Ru substituting for Fe (site 3 of 5) in Fe5Co3Pt8 (space group Pm) (1 in 10) was studied in HSE06, where its substitution energy equals 1.27 eV.

The neutral point defect V_Ir in SrIrIn2Ga2 (space group Pmma) (24-atom cell, from the pure elements) was studied in HSE06 (remark: doubtful: it includes the strain energy of another functional's geometry), where its formation energy equals 2.37 eV.

NbMoSi (space group Pnma) was studied in HSE06, where its density of states within about 0.4 eV of the Fermi level equals 0.541 states/eV per atom.

Within PBEsol, ZrTa7C4 (space group P3m1) is found to have a formation energy of -0.65 eV/atom.

Within HSE06, HfTiIr4Ga2 (space group Cmmm) is found to have a density of states within about 0.4 eV of the Fermi level of 0.186 states/eV per atom, a shear modulus (Hill average) of 119.6 GPa, a Young's modulus (Hill average) of 309.3 GPa, a highest zone-centre vibration of the computed cell of 298.0 cm⁻¹, an energy of mixing from TiIr2Ga and HfIr2Ga in the I4/mmm structure of 9.819 meV/atom and a Poisson's ratio (Hill average) of 0.293.

Within vdW-DF3-opt1, the point defect Cr_Mo (8-fold site) in Ta4W2Mo3 (space group P-3m1) (1 in 12) is found to have a density of states within about 0.4 eV of the Fermi level of 0.607 states/eV per atom.

Within r2SCAN, Hf2Co3Si4(001) surface (space group P21/c) (4.8 Å film) is found to have a mean distance to the nearest neighbour of 2.318 Å, a distance between the film's outermost nuclei of 4.071 Å and a shortest distance between two atoms of 2.180 Å.

A neutral Sb vacancy (next to 4 Ga) in GaAlSb2 (space group P-4m2) (48-atom cell, from the pure elements) was studied in r2SCAN, where its formation energy equals 3.43 eV.

Within HSE06, Ca4Sb2N(100) surface (space group I4/mmm) (11.8 Å film) is found to have a density of states within about 0.2 eV of the Fermi level of 0.430 states/eV per atom.

Within LDA, the (100) surface of orthorhombic BeSiN2 (space group Pna21) (12.4 Å film) (remark: doubtful: it includes the strain energy of another functional's geometry) is found to have a surface energy of 2.74 J/m2.

Within PBEsol, the point defect Ag_As in Cu3AsS4 (space group P-43m) (1 in 4) is found to have a substitution energy of 0.63 eV.

Within SG4, MgPb2Se3(10-10) surface (space group P-3m1) (10.8 Å film) is found to have an electron affinity of 3.67 eV.

Within PBEsol, MgLaCu (space group P-62m) is found to have a computed band gap of 0.00 eV.

δ-Pd2Al3 was studied in v2-sregTM, where its density of states within about 0.2 eV of the Fermi level equals 0.235 states/eV per atom.

Within SG4, the point defect Cu_Au in Ca3Pd8Au (space group R3m) (1 in 4) (remark: doubtful: it includes the strain energy of another functional's geometry) is found to have a substitution energy of 0.81 eV.

Within MACE-MPA-0 (machine-learned potential), BaPd8P2(001) surface (space group C2/m) (7.5 Å film) is found to have a surface energy of 1.11 J/m2.